DFT results

Within RPBE, Mn diffusion along the coincidence interface of Cu(111) with O-terminated α-Al2O3(0001) (matched at 13:4 surface cells, rotated by 13.9°, Al2O3 strained by -4.2% and -4.2%) (remark: the same calculation in r2SCAN missed its lab check; an idealized interface; metastable, as the host can rebuild around the defect) is found to have a migration barrier of the pair of substitutional Mn and a vacancy on Cu sites (along [-101]) of 1.27 eV and a migration barrier of the pair of substitutional Mn and a vacancy on Cu sites (along [1-21]) of 1.27 eV.